Simulation summary

a polar o-phase (Pca21) HfO₂ (101) film with 8 layers of metal ions and vacuum on both sides (polar axis c, at +1.5% biaxial strain, with 1 × (OH⁻ added on the positive face and H⁺ added on the negative face) per 37 Å² cell) was studied in r2SCAN+rVV10 (remark: not checked against measurements), where its effective coordination number in cation layer 1, counted from the positively polarized surface equals 5.7, its effective coordination number in cation layer 2, counted from the positively polarized surface equals 6.3, its effective coordination number in cation layer 3, counted from the positively polarized surface equals 6.9, its effective coordination number in cation layer 4, counted from the positively polarized surface equals 6.8, its effective coordination number in cation layer 5, counted from the positively polarized surface equals 6.8 and its effective coordination number in cation layer 6, counted from the positively polarized surface equals 6.7.

a vacuum-separated ZrO₂ (100) slab containing 6 cation planes and constructed from the nonpolar orthorhombic structure (space group Pbcn) (indexed on a 5.0 × 5.6 × 5.2 Å cell, at +1.5% biaxial strain, bare) was studied in r2SCAN+rVV10 (remark: not checked against measurements; the Pbcn crystal isn't quite a minimum), where its effective co-ordination number of cation layer 1, counting inwards from each face and averaging the two equals 4.6, its effective co-ordination number of cation layer 2, counting inwards from each face and averaging the two equals 5.9 and its effective co-ordination number of cation layer 3, counting inwards from each face and averaging the two equals 5.8.

Within r2SCAN+rVV10, a polar o-phase (Pca21) Hf₀.₅Zr₀.₅O₂ (001) film with 4 layers of metal ions and vacuum on both sides (polar axis c, Hf and Zr in alternate planes, with 2 H2O taken up on each face and 1 × (H⁺ taken off on the positive face and H⁺ added on the negative face) per 26 Å² cell) (remark: not checked against measurements) is found to have an effective coordination number in cation layer 1, counted from the positively polarized surface of 6.7, an effective coordination number in cation layer 2, counted from the positively polarized surface of 6.8, an effective coordination number in cation layer 3, counted from the positively polarized surface of 6.7 and an effective coordination number in cation layer 4, counted from the positively polarized surface of 6.8.